DFT results

Q: What does DFT-r2SCAN give for Ni5PdTe8 (space group F-43m)?
A: The E_f is -0.24 eV/atom.

Q: What does r2SCAN+rVV10 give for C12H8Br2S (space group Pc)?
A: The E_f is 0.08 eV/atom.

Q: What does r2SCAN+rVV10 give for SrCaSn2P2 (space group P4mm)?
A: The E_f is -0.87 eV/atom.

Q: What does DFT-r2SCAN give for Sc4MgCu2Ag (space group R-3m)?
A: The E_f is -0.16 eV/atom.

Q: What does r2SCAN+U give for Mn8PoO16 (space group P-1)?
A: The E_f is -1.78 eV/atom.

Q: What does r2SCAN+rVV10 give for CsRb3Te2 (space group P-4m2)?
A: The E_f is -1.20 eV/atom.

Task: estimate the DFT-r2SCAN result for Hf4CoSi (space group I422).
Answer: E_f -0.45 eV/atom

Q: What does r2SCAN+rVV10 give for CaLa2Y3Te6 (space group C2/m)?
A: The E_f is -1.71 eV/atom.

Task: estimate the r2SCAN+U result for CsNiPO4·6H2O (space group F-43m).
Answer: E_f -1.43 eV/atom

Task: estimate the r2SCAN+rVV10 result for La4SI5 (space group C2/m).
Answer: E_f -1.77 eV/atom

Q: What does DFT-r2SCAN give for Sr8InAl2 (space group Immm)?
A: The E_f is -0.13 eV/atom.

Task: estimate the DFT-r2SCAN result for Hf8RhPd3 (space group P4/mmm).
Answer: E_f -0.55 eV/atom